Computed values

Task: estimate the r2SCAN meta-GGA result for brittle cleavage along a (111) sheet of Ir solutes occupying Al lattice sites in Al (space group Fm-3m) (3.63 Ir per nm² or 1 per 4 primitive cells of the plane, neutral cell, cut between atomic planes 2.30 Å apart) (remark: not checked against measurements).
Answer: change in rigid work of separation per Ir atom relative to the pure crystal 0.56 eV, σ_max of the rigid traction–separation curve 16.7 GPa and relative change in cohesive strength (peak traction) vs. the pure crystal 22.7 %